DFT results

Q: What does SevenNet-l3i5 (machine-learned potential) give for Ni10SiGe (P-1)?
A: The bulk modulus is 206 GPa.

Task: estimate the DFT-HSE06 result for CdI3 (C2).
Answer: computed maximum bandgap in the neighbourhood of the Fermi energy 2.831 eV and computed energy gap between occupied and unoccupied states 2.831 eV

Q: What does DFT-HSE06 give for a Cu dopant on a Ru site (Cu_Ru) in Ru₃Pt (P6₃/mmc, No. 194) (on 1 of 18 sublattice sites)?
A: The average DOS within approximately ±0.4 eV of the Fermi level is 0.772 states/eV per atom.

Task: estimate the DFT-HSE06 result for the (100) surface of Pt2AgGa2 (P4/mbm) (3.7 Å film).
Answer: computed band gap 0.00 eV